First-principles data

1. Mg$_2$CdZn$_3$O$_6$ (space group P3m1): DFT-PBEsol formation enthalpy -1.8 eV per atom
2. Zr$_2$Pd$_3$Ag (space group P4mm): DFT-HSE06 (remark: doubtful: it includes the strain energy of another functional's geometry) formation enthalpy -0.8 eV per atom
3. Mg3Sc2 (space group R-3m): DFT-PBEsol formation enthalpy 0.0 eV per atom
4. ZrHfSn (space group P4/nmm): DFT-PBEsol formation enthalpy -0.5 eV per atom
5. Zr$_4$PtCu (space group Cmmm): optPBE-vdW formation enthalpy -0.5 eV per atom
6. Cs2Sn2Cl5I (space group Amm2): DFT-HSE06 formation enthalpy -1.4 eV per atom
7. Ba$_2$AuBi (space group Fm$\bar{3}$m): rSCAN (remark: doubtful: it includes the strain energy of another functional's geometry) formation enthalpy -1.0 eV per atom
8. Na$_2$AlGaS$_4$ (space group I$\bar{4}$): DFT-HSE06 formation enthalpy -1.2 eV per atom
9. MgCdZn$_3$O$_5$ (space group Imm2): DFT-HSE06 formation enthalpy -1.6 eV per atom
10. Co$_3$Pt$_3$Ni$_2$ (space group Fmmm): DFT-PBEsol formation enthalpy 0.0 eV per atom
11. AgAlCl$_4$ (space group I$\bar{4}$): DFT-HSE06 formation enthalpy -1.3 eV per atom
12. Na$_2$TlInCl$_4$ (space group P2/m): DFT-PBEsol formation enthalpy -1.3 eV per atom